| crystal | space group | system | theory | remark | result |
|---|---|---|---|---|---|
| rhombohedral AuCa2O2Cl | R-3m, rhombohedral | -2% biaxial strain in the (0001) plane | MACE-MPA-0+D3(BJ) (machine-learned potential) | - | energy relative to the unstrained cell 6.135 meV/atom; mean in-plane stress, positive in tension -2.629 GPa |
| B2 IrAl | Pm-3m | +1.5% biaxial strain in the (111) plane, other dimensions held | PET-OMat-S (machine-learned potential) | - | energy relative to the unstrained cell 9.923 meV/atom; mean in-plane stress, positive in tension 7.420 GPa |
| hexagonal AlPd2Y | P6_3/mmc, hexagonal | +2% biaxial strain in the (0001) plane | DFT (PBEsol) | doubtful | energy relative to the unstrained cell 8.985 meV/atom |
| tetragonal LiO2Br | P4_2/ncm, tetragonal | +1.2% biaxial strain in the (001) plane | MACE-MPA-0+D3(BJ) (machine-learned potential) | - | energy relative to the unstrained cell 0.616 meV/atom; mean in-plane stress, positive in tension 0.568 GPa |
| tetragonal SnPbAl2Rb2 | P4mm, tetragonal | +2.25% shear strain between [110] and [001] | r2SCAN meta-GGA | - | energy relative to the unstrained cell 0.477 meV/atom; shear stress 0.197 GPa |
| A15 AuZr3 | Pm-3n, cubic | -1% biaxial strain in the (110) plane | PET-OMat-S (machine-learned potential) | - | energy relative to the unstrained cell 2.535 meV/atom; mean in-plane stress, positive in tension -1.931 GPa |
| orthorhombic Al3InP4 | Amm2, orthorhombic | +1% biaxial strain in the (100) plane | OFR2 | - | energy relative to the unstrained cell 2.051 meV/atom; mean in-plane stress, positive in tension 1.611 GPa |
| CrB2 | R-3m | +1.2% biaxial strain in the (10-10) plane | SevenNet-0 (machine-learned potential) | - | energy relative to the unstrained cell 2.448 meV/atom; mean in-plane stress, positive in tension 4.378 GPa |